PtPSe4 [C2/m, monoclinic] / r²SCAN+rVV10 / interband part of Im ε(ω) at a photon energy of 3 eV 18 / interband part of Im ε(ω) at a photon energy of 5 eV 9.6
C<sub>13</sub>H<sub>7</sub>F<sub>6</sub>N<sub>5</sub> [C2/c] / r²SCAN+rVV10 shifted to the HSE06 gap / n(0) 1.74 / high-frequency dielectric constant ε<sub>∞</sub> 3.03 / optical constant n at 589 nm 1.79 / birefringence in the long-wavelength limit 0.450 / optical anisotropy Δn (589 nm) 0.519 / Abbe value 18